{"compound": "AuPd3P8", "space_group": "R-3, #148", "system": "neutral B interstitial, supercell size: 24 atoms, reference: pure elements", "method": "r2SCAN+D3(BJ)+SOC", "remark": "doubtful: it includes the strain energy of another functional's geometry", "formation enthalpy [eV]": 2.32}
{"compound": "ZnLaMg4", "space_group": "Pmma, #51", "system": "neutral Mg vacancy (next to 2 La, 8 Mg and 2 Zn), supercell size: 24 atoms, reference: pure elements", "method": "PET-OMAD-S (machine-learned potential)", "formation enthalpy [eV]": 0.86}
{"compound": "GaIn4N5", "space_group": "R3m, #160", "system": "neutral N vacancy (site 3 of 5), supercell size: 30 atoms, reference: pure elements", "method": "SevenNet-0 (machine-learned potential)", "formation enthalpy [eV]": 1.14}
{"compound": "Ti2NbRh3", "space_group": "P4/mmm", "system": "neutral Nb vacancy, 24-atom cell, from the pure elements", "method": "DFT-HSE06", "remark": "doubtful: it includes the strain energy of another functional's geometry", "formation enthalpy [eV]": 2.28}
{"compound": "potassium indium double tungstate", "space_group": "P-3m1, #164", "system": "neutral K interstitial, supercell size: 36 atoms, reference: pure elements", "method": "DFT-PBEsol", "formation enthalpy [eV]": -0.27}
{"compound": "TiTaW2", "space_group": "P-3m1", "system": "neutral W vacancy (next to 4 Ta, 3 Ti and 1 W), 36-atom cell, from the pure elements", "method": "DFT-PBEsol", "formation enthalpy [eV]": 2.86}
{"compound": "MoTiCN", "space_group": "P-3m1, #164", "system": "neutral Ti-on-Mo antisite, supercell size: 32 atoms, reference: pure elements", "method": "DFT (LDA)", "remark": "doubtful: it includes the strain energy of another functional's geometry", "formation enthalpy [eV]": -0.89}
{"compound": "HgCd4MgS6", "space_group": "Cm, #8", "system": "neutral Hg-on-Cd antisite (site 1 of 4), supercell size: 36 atoms, reference: pure elements", "method": "SevenNet-0 (machine-learned potential)", "formation enthalpy [eV]": 1.08}
{"compound": "AlCu2Pt", "space_group": "P4/mmm, #123", "system": "neutral Pt-on-Cu antisite, supercell size: 32 atoms, reference: pure elements", "method": "PET-OMAD-S (machine-learned potential)", "formation enthalpy [eV]": -0.80}
{"compound": "Al4Pt2RhRu", "space_group": "P4mm, #99", "system": "neutral Al vacancy (next to 6 Al, 4 Pt and 4 Ru), supercell size: 32 atoms, reference: pure elements", "method": "DFT-r2SCAN", "formation enthalpy [eV]": 3.16}
{"compound": "ZnLaSi", "space_group": "P6_3/mmc, #194", "system": "neutral Zn vacancy, supercell size: 24 atoms, reference: pure elements", "method": "DFT-HSE06", "remark": "doubtful: it includes the strain energy of another functional's geometry", "formation enthalpy [eV]": 1.74}
{"compound": "Al5P3As2", "space_group": "C2, #5", "system": "neutral As vacancy, supercell size: 30 atoms, reference: pure elements", "method": "SevenNet-0 (machine-learned potential)", "formation enthalpy [eV]": 3.61}
{"compound": "Mo4S5Te3", "space_group": "Pm, #6", "system": "neutral Te-on-S antisite (site 5 of 5), supercell size: 24 atoms, reference: pure elements", "method": "rVV10", "formation enthalpy [eV]": 1.08}
{"compound": "Ga3Ti10As3", "space_group": "P-62m, #189", "system": "neutral Ti vacancy (next to 3 As, 3 Ga and 2 Ti), supercell size: 48 atoms, reference: pure elements", "method": "r2SCAN+SOC", "remark": "doubtful: it includes the strain energy of another functional's geometry", "formation enthalpy [eV]": 2.21}
{"compound": "Sc4As2SeS", "space_group": "P2/m, #10", "system": "neutral As vacancy (site 1 of 2), supercell size: 32 atoms, reference: pure elements", "method": "PET-OMAD-S (machine-learned potential)", "formation enthalpy [eV]": 3.61}
{"compound": "AlGa2In3As6", "space_group": "Pmm2, #25", "system": "neutral Al-on-Ga antisite, supercell size: 24 atoms, reference: pure elements", "method": "DFT (LDA)", "remark": "doubtful: it includes the strain energy of another functional's geometry", "formation enthalpy [eV]": -0.34}
{"compound": "Sn4AgRu", "space_group": "Fmmm, #69", "system": "neutral Ru interstitial, supercell size: 24 atoms, reference: pure elements", "method": "DFT-r2SCAN", "formation enthalpy [eV]": 0.54}
{"compound": "Mg2Sc2Cu", "space_group": "I4/mmm", "system": "neutral Mg interstitial, 25-atom cell, from the pure elements", "method": "DFT-r2SCAN", "formation enthalpy [eV]": 2.14}
{"compound": "GeSi4C2", "space_group": "Cm", "system": "neutral Si vacancy (site 7 of 8), 42-atom cell, from the pure elements", "method": "DFT (LDA)", "remark": "doubtful: it includes the strain energy of another functional's geometry", "formation enthalpy [eV]": 2.23}
{"compound": "ZnIrSr2", "space_group": "R3m, #160", "system": "neutral Ir-on-Zn antisite, supercell size: 28 atoms, reference: pure elements", "method": "DFT-HSE06", "remark": "doubtful: it includes the strain energy of another functional's geometry", "formation enthalpy [eV]": 0.21}
{"compound": "NiYbC2", "space_group": "Amm2, #38", "system": "neutral C vacancy, supercell size: 32 atoms, reference: pure elements", "method": "GAM", "remark": "doubtful: it includes the strain energy of another functional's geometry", "formation enthalpy [eV]": 1.82}
{"compound": "Bi4S3Te3", "space_group": "Cm", "system": "neutral S-on-Te antisite (site 2 of 3), 30-atom cell, from the pure elements", "method": "PET-OMat-S+D3(BJ) (machine-learned potential)", "formation enthalpy [eV]": -0.28}
{"compound": "VScP2O8", "space_group": "C2/m, #12", "system": "neutral O vacancy (site 3 of 3), supercell size: 36 atoms, reference: pure elements", "method": "DFT-PBEsol", "formation enthalpy [eV]": 5.11}
{"compound": "HfZrCr4", "space_group": "F-43m", "system": "neutral Cr-on-Hf antisite, 24-atom cell, from the pure elements", "method": "DFT-r2SCAN", "formation enthalpy [eV]": 1.46}
{"compound": "Al3P2As", "space_group": "Pm, #6", "system": "neutral Li interstitial, supercell size: 48 atoms, reference: pure elements", "method": "SG4", "remark": "doubtful: the k-mesh, or the interpolation on it, may be too coarse", "formation enthalpy [eV]": -0.08}
{"compound": "Mn2Sr2BaSi4O14", "space_group": "C2, #5", "system": "neutral Si vacancy (site 1 of 2), supercell size: 46 atoms, reference: pure elements", "method": "DFT-HSE06", "remark": "doubtful", "formation enthalpy [eV]": 11.77}
{"compound": "Rh4YSr2Sb3", "space_group": "P-4m2, #115", "system": "neutral Sr vacancy, supercell size: 30 atoms, reference: pure elements", "method": "DFT-HSE06", "remark": "doubtful: it includes the strain energy of another functional's geometry", "formation enthalpy [eV]": 3.13}
{"compound": "Sc3Si5", "space_group": "P31m, #157", "system": "neutral Si vacancy (6-fold site), supercell of 24 atoms, under scandium-rich conditions", "method": "DFT-HSE06", "remark": "doubtful: it includes the strain energy of another functional's geometry", "formation enthalpy [eV]": -0.49}
{"compound": "GaNbZr", "space_group": "P4/nmm, #129", "system": "neutral Nb vacancy, supercell size: 24 atoms, reference: pure elements", "method": "vdW-DF3-opt2", "remark": "doubtful: it includes the strain energy of another functional's geometry", "formation enthalpy [eV]": 2.52}
{"compound": "FeLiSiO4", "space_group": "Pc, #7", "system": "neutral O vacancy (site 3 of 4), supercell size: 28 atoms, reference: pure elements", "method": "DFT-r2SCAN", "remark": "doubtful", "formation enthalpy [eV]": 6.06}
{"compound": "GaIn5P3As3", "space_group": "Pm, #6", "system": "neutral Ga interstitial, supercell size: 24 atoms, reference: pure elements", "method": "PET-OMAD-S (machine-learned potential)", "formation enthalpy [eV]": 1.62}
{"compound": "CaPdIn", "space_group": "P31m", "system": "neutral Pd vacancy (next to 3 Ca and 6 In), 27-atom cell, from the pure elements", "method": "WC", "remark": "doubtful: it includes the strain energy of another functional's geometry", "formation enthalpy [eV]": 1.68}